Calculated properties

Task: estimate the HSE06 result for Sr2Ca2Mg2SbAsP2 (space group Cm).
Answer: formation energy -1.15 eV per atom

Task: estimate the EAM (force field) result for TaMo5 (space group P2/m) (-2% uniaxial strain along [100]).
Answer: energy relative to the unstrained cell 5.910 meV/atom and uniaxial stress, positive in tension -5.903 GPa

Task: estimate the r2SCAN+D3(BJ) result for InGaSn2 (space group P4/mmm) (remark: doubtful: it relaxed to a cell whose proportions differ from the given one's by over 8%).
Answer: density of states within about 0.2 eV of the Fermi level 0.425 states/eV per atom and mean Fermi velocity 12.52 10⁵ m/s

Task: estimate the HSE06 result for SrZnCl4 (space group I41/a).
Answer: volume 25.9 Å³ per atom

Q: What does r2SCAN give for BaH2CdO2Cl2 (space group P3m1)?
A: The lowest optical phonon at the zone centre (negative if imaginary) is 41.89 cm⁻¹.

Task: estimate the LDA result for PdAu3 (space group I4/mmm) (remark: doubtful).
Answer: mean Fermi velocity 9.467 10⁵ m/s

Task: estimate the PBEsol result for Pb3Ta2O8 (space group R-3m).
Answer: lowest optical phonon at the zone centre (negative if imaginary) -49.34 cm⁻¹, mean electronic relative permittivity 5.301, long-wavelength refractive index (mean over directions) 2.303 and birefringence (extraordinary less ordinary index) 0.067

Q: What does PBEsol give for PbGe7 (space group I-42m)?
A: The elastic constant C33 is 94.23 GPa, the elastic constant C44 is 46.26 GPa, the Poisson's ratio (Hill average) is 0.238, the longitudinal speed of sound in a polycrystal is 4.247 km/s, the transverse speed of sound in a polycrystal is 2.489 km/s and the elastic Debye temperature is 281.8 K.

Task: estimate the r2SCAN-L result for CsBaN3O6 (space group R3).
Answer: calculated smallest direct gap 2.552 eV

Task: estimate the PBEsol result for chalcopyrite LiInS2 (space group I-42d).
Answer: static dielectric constant 8.1

Task: estimate the Hartree-Fock result for Cs3InCl6 (space group R-3).
Answer: shear modulus (Hill average) 2.95 GPa, Young's modulus (Hill average) 8.16 GPa, elastic constant C11 19.21 GPa, elastic constant C12 10.08 GPa, elastic constant C13 7.30 GPa and elastic constant C33 17.14 GPa

Task: estimate the r2SCAN result for SrNi2As2 (space group I4/mmm).
Answer: formation energy -0.74 eV per atom